Simulation summary

r²SCAN+rVV10 gives a surface Mo atom (bonded to O and 10 Mo, and to F of the adsorbate; 1.2 Å below the adsorbate-free surface's top heavy atom; one of 2 alike) beside reacted SiF4 (split into F3Si (on O) and F (on Mo)) on Mo(110), with half a layer of O in threefold hollows (2×1) (coverage 0.89 per nm²) (remark: other products may be lower) a molybdenum–oxygen bond length of 2.29 Å, a shortest Mo–Mo bond length of 2.63 Å, a longest Mo-Mo bond distance of 3.19 Å and a d(Mo–F_ads) of 2.12 Å.